TiAl3 [I4/mmm], interstitial phosphorus (P_i) diffusion, kick-out path (P onto the Al site, Al ejected), highest saddle for diffusion in 3D, P bonded to 5 Al and 2 Ti, with off-lattice host Al / r²SCAN (remark: rough, from a coarse k-mesh) / defect relaxation volume: 23.3 Å³
cleavage of the Ge–Ge bond in Ge(GeH3)(OH)2-GeH3 (Ge cluster model) by HF in aqueous solution, with 4 extra explicit water molecules and 1 M etchant, via an associative route / ωB97M-V/SMD//B3LYP-D4 (remark: this method missed its lab check; ωB97M-V's barriers for Ge and SiGe are far above those from measured etch rates) / gas-phase ΔEel part of the activation Gibbs energy at 25 °C: 48.4 kJ/mol / solvation part of ΔG_act (continuum model, T = 25 °C): 9.5 kJ/mol / ZPE part of the Gibbs barrier (25 °C): 10.5 kJ/mol / thermal enthalpy term in the activation free energy at 25 °C: -4.4 kJ/mol / −TΔS‡ at 25 °C: 65.6 kJ/mol